DFT results

1. 4H-SiC(000-1), otherwise H-terminated, reaction SiH3Cl(g) → SiH3* + Cl* (dissociative adsorption) at two neighbouring top atoms (bare C and bare C), lateral cell area of 0.98 nm²: r2SCAN+rVV10 (remark: its electronic state is in doubt) d(Si–C) at the TS (bond formed) 2.26 Å, d(Cl–C) at the TS (bond formed) 3.31 Å, d(Si–Cl) at the TS (bond cleaved) 2.08 Å, lower bound on the size of the imaginary frequency along the reaction coordinate at the TS 257 cm^-1
2. clean tungsten (110) surface, reaction C5H13O2Si* → C3H7* + C2H6O2Si* at a full inhibitor layer of trimethoxy(propyl)silane (bound by Si(nPr)(OMe)3 → SiC5H13O2* + CH2O* + ½ H2; 2.0 per nm²), slab cell with a surface area of 1.48 nm²: r2SCAN+rVV10 (remark: an unconfirmed saddle) d_TS(Si–C) of the bond cleaved in the reaction 2.65 Å, lower bound for the imaginary normal-mode frequency of the first-order saddle point 110 cm^-1